First-principles data

Formula & Symmetry & System & Method & Remark & Ionization energy [eV] \\
\hline
Li₂AlO(BO₃) & P2₁/c, no. 14 & (100)-oriented surface, terminated by O over Li, from the bulk band edges & hybrid DFT (HSE06) & - & 8.2 \\
MgSc2S4 & Fd-3m & (111) surface, ending in half a plane of Sc over Mg, from the bulk band edges & hybrid DFT (HSE06) & - & 5.9 \\
Ba₄PtTi₂O₁₀(001) & Cmce, no. 64 & terminated by a half layer of O over TiO₂, from the bulk band edges & hybrid DFT (HSE06) & - & 6.2 \\
GaAsO₄ (gallium arsenate) & C222₁, no. 20 & (110)-oriented surface, terminated by GaO over O, from the bulk band edges & hybrid DFT (HSE06) & - & 10.0 \\
ZnBeSe₂(100) & Pna2₁, no. 33 & terminated by ZnBeSe₂ over ZnBeSe₂, from the bulk band edges & DFT (r2SCAN) & - & 6.0 \\
double perovskite calcium orthotellurate(010) & - & terminated by O over O and CaO, from the bulk band edges & DFT (r2SCAN) & - & 7.0 \\
Ag₂S₂O₇ (silver pyrosulfate) & P1̄, no. 2 & (010)-oriented surface, terminated by O over O, from the bulk band edges & hybrid DFT (HSE06) & - & 8.4 \\
CsDyZnSe3 & Cmcm & (011) surface, ending in Zn over Se, Se, Se and Cs, from the bulk band edges & r2SCAN+rVV10 & 4f levels left out & 5.4 \\
monoclinic zinc tungstate(011) & - & terminated by O over Zn, from the bulk band edges & DFT (r2SCAN) & - & 7.0 \\
BaTeSe₃(011) & Pnma, no. 62 & terminated by Se over Ba, from the bulk band edges & hybrid DFT (HSE06) & - & 5.1 \\
GaAl₃As₄(110) & P4̄3m, no. 215 & terminated by Al₂As₂ over GaAlAs₂, from the bulk band edges & hybrid DFT (HSE06) & - & 5.7 \\
mullite-type Bi₂Fe₂Ga₂O₉(001) & - & terminated by a half layer of Bi₂O₂ over 2 O, from the bulk band edges & hybrid DFT (HSE06) & - & 5.5 \\